r2SCAN run on TiSi(001)/Si(111) contact with Ge dopant atoms on interfacial Si sites, 1.95 x 10^14 cm^-2 (remark: an idealized interface; this method failed its lab check) finished: barrier height for electrons (Φ_B,n) = 0.23 eV, valence-band Schottky barrier = 0.54 eV
r²SCAN+rVV10 with HSE06 band edges run on 1L-InSe in contact with Ti(10-10) (remark: the sheet didn't stay whole; this method failed a lab check: a barrier's change between two contacts, against spectra) finished: n-type Schottky barrier = 0.926 eV, p-type Schottky barrier = 1.486 eV
r²SCAN+rVV10 with HSE06 band edges run on SmRh(100)/CsAuCl3(001) contact (remark: this method failed a lab check: a barrier's change between two metals on one substrate; 4f levels left out) finished: n-type Schottky barrier = 0.12 eV, p-type Schottky barrier = 0.72 eV
r²SCAN with hybrid band edges run on a-BGaO3 on 1L-MoS2 (remark: a learned potential made the glass; this method failed its lab check) finished: CBO (BGaO3 relative to MoS2) = 1.226 eV, VBO (barrier for holes) = 3.627 eV
r²SCAN with HSE06 band edges run on Ti3SiC2 on ZnTe(001) (remark: this method failed a lab check: a barrier's change between two contacts on one III–V crystal; this method failed a lab check: a barrier's change between two nitrides or other such compounds on Si or Ge) finished: n-type Schottky barrier = 0.92 eV, p-type Schottky barrier = 1.04 eV
r²SCAN+rVV10 with HSE06 band edges run on FeAl6(100)/Mg2Ge(110) contact (remark: this method failed a lab check: a barrier's change between two metals on one substrate) finished: n-type Schottky barrier = 0.16 eV, p-type Schottky barrier = 0.27 eV
r²SCAN with HSE06 band edges run on RuGa/InGaP2(001) interface (remark: this method failed its lab check) finished: n-type Schottky barrier = 0.85 eV, p-type Schottky barrier = 0.88 eV
r²SCAN with HSE06 band edges run on YSi/InGaP2(110) interface (remark: this method failed a lab check: a barrier's change between two contacts on one III–V crystal; this method failed a lab check: a barrier's change between two nitrides or other such compounds on Si or Ge) finished: n-type Schottky barrier = 0.53 eV, p-type Schottky barrier = 1.20 eV
r²SCAN+rVV10 with HSE06 band edges run on MoP(0001)/CuInS2(101) contact (remark: this method failed a lab check: a barrier's change between two metals on one substrate) finished: n-type Schottky barrier = 0.44 eV, p-type Schottky barrier = 0.75 eV
r²SCAN with HSE06 band edges run on ScPd2Ga on diamond(001) (remark: this method failed its lab check) finished: n-type Schottky barrier = 4.19 eV, p-type Schottky barrier = 1.11 eV
r²SCAN with HSE06 band edges run on ZrPt3/3C-SiC(110) interface (remark: this method failed its lab check) finished: n-type Schottky barrier = 0.75 eV, p-type Schottky barrier = 1.47 eV
r²SCAN+rVV10 with HSE06 band edges run on PrH2(111)/AgCuS(100) contact (remark: this method failed a lab check: a barrier's change between two metals on one substrate; 4f levels left out) finished: n-type Schottky barrier = 0.51 eV, p-type Schottky barrier = 0.62 eV
r²SCAN+rVV10 with HSE06 band edges run on Pt(111) on ZnO(10−10) (wurtzite structure) finished: n-type Schottky barrier = 0.77 eV [experiment: Pt on ZnO: Schottky barrier for electrons = 0.75 eV (nonpolar face, vacuum-cleaved, internal photoemission)]
r²SCAN with HSE06 band edges run on Lu/CdSe(0001) interface (remark: this method failed a lab check: a barrier's change between two contacts on one III–V crystal; this method failed a lab check: a barrier's change between two nitrides or other such compounds on Si or Ge) finished: n-type Schottky barrier = -0.42 eV, p-type Schottky barrier = 1.83 eV
r²SCAN+rVV10 with HSE06 band edges run on Nb(110)/RhF3(10-11) contact (remark: this method failed a lab check: a barrier's change between two metals on one substrate) finished: n-type Schottky barrier = 1.09 eV, p-type Schottky barrier = 2.11 eV
r²SCAN+rVV10 with HSE06 band edges run on RhTe(10-10)/GaAs(110) contact (remark: this method failed a lab check: a barrier's change between two metals on one substrate) finished: n-type Schottky barrier = 0.70 eV, p-type Schottky barrier = 0.61 eV
r²SCAN+rVV10 with HSE06 band edges run on CaTi2O4(001)/RuSi(100) contact (remark: this method failed a lab check: a barrier's change between two metals on one substrate) finished: n-type Schottky barrier = 0.44 eV, p-type Schottky barrier = 0.25 eV
r²SCAN+rVV10 with HSE06 band edges run on 1L-PdSe2 in contact with NiSi2(110) (remark: this method failed a lab check: a barrier's change between two contacts, against spectra) finished: n-type Schottky barrier = 0.923 eV, p-type Schottky barrier = 1.322 eV
r²SCAN+rVV10 with HSE06 band edges run on monolayer Sb2Te3 on RuO2(110) (remark: the sheet didn't stay whole; this method failed a lab check: a barrier's change between two contacts, against spectra) finished: n-type Schottky barrier = 0.282 eV, p-type Schottky barrier = 0.452 eV
r²SCAN with hybrid band edges run on a-Hf0.9Si0.1O2 on GaN (remark: a learned potential made the glass; this method failed a lab check: barrier for electrons) finished: CBO (Hf0.9Si0.1O2 relative to GaN) = 2.138 eV
r²SCAN with HSE06 band edges run on NbTe2/Si(111) interface (remark: this method failed its lab check) finished: n-type Schottky barrier = 0.11 eV, p-type Schottky barrier = 1.01 eV
r²SCAN with HSE06 band edges run on VRh/Ge(111) interface (remark: this method failed its lab check) finished: n-type Schottky barrier = 0.56 eV, p-type Schottky barrier = 0.09 eV
r²SCAN with HSE06 band edges run on TiRe/α-Ga2O3(0001) interface (remark: this method failed its lab check) finished: n-type Schottky barrier = -0.22 eV, p-type Schottky barrier = 4.84 eV
r²SCAN+rVV10 with HSE06 band edges run on Cr(110) in contact with Ti-ended tetragonal perovskite-type PbTiO3(100) finished: n-type Schottky barrier = 0.16 eV
r²SCAN with hybrid band edges run on a-Tm0.9Mg0.1O1.45 on 4H-SiC (remark: a learned potential made the glass; this method failed a lab check: barrier for electrons; 4f levels left out) finished: CBO (Tm0.9Mg0.1O1.45 relative to 4H-SiC) = 0.041 eV
r²SCAN+rVV10 with HSE06 band edges run on Ga(010) on GaN(11−20) (wurtzite structure) finished: n-type Schottky barrier = 1.14 eV
r²SCAN with hybrid band edges run on amorphous Hf0.7Ga0.3O1.85 on In2AsP (remark: a learned potential made the glass; this method failed its lab check) finished: CBO (Hf0.7Ga0.3O1.85 relative to In2AsP) = 2.627 eV, VBO (barrier for holes) = 2.598 eV
r²SCAN+rVV10 with HSE06 band edges run on MgAu(100)/SiC(100) (F-43m) contact (remark: this method failed a lab check: a barrier's change between two metals on one substrate) finished: n-type Schottky barrier = 0.61 eV, p-type Schottky barrier = 1.61 eV
r²SCAN with HSE06 band edges run on CoSi/Si(110) interface, with interfacial Zr (remark: this method failed its lab check) finished: n-type Schottky barrier = 0.41 eV, p-type Schottky barrier = 0.71 eV
r²SCAN with HSE06 band edges run on PtGa2/3C-SiC(001) interface (remark: this method failed its lab check) finished: n-type Schottky barrier = 0.85 eV, p-type Schottky barrier = 1.37 eV
r²SCAN with HSE06 band edges run on CrB/O-terminated diamond(110) interface (remark: this method failed its lab check) finished: n-type Schottky barrier = 1.95 eV, p-type Schottky barrier = 3.35 eV
r²SCAN with hybrid band edges run on a-Ga0.8Hf0.2O1.6 on 4H-SiC (remark: a learned potential made the glass; this method failed a lab check: barrier for electrons) finished: CBO (Ga0.8Hf0.2O1.6 relative to 4H-SiC) = -0.437 eV